amorphous InGaZnO4 of low density (5.53 g/cm³), O atom (of a hydroxyl; neighbours In at 2.19 Å (which has 5 O), In at 2.30 Å (6 O); H at 0.970 Å; 0.97 Å from the defect) at interstitial H (charge -1; as a hydroxyl; nearest metals In at 2.5 Å, In at 2.7 Å, Ga at 2.9 Å, In at 3.0 Å and Ga at 3.0 Å); r2SCAN meta-GGA (remark: not checked against measurements; a learned potential made the glass; it may ionize in a larger cell; metals trap two of the electrons, and in HSE06 such forms are almost never as stable as charge +1; without the cell's charged background, about 0.2 eV higher per unit of positive charge; with the core hole its sign may differ); initial-state ΔBE(O 1s) vs. the O mean in the defect-free film: -0.03 eV; initial-state O 1s core-level shift (CLS) from the same atom's binding energy in the pristine structure: 0.55 eV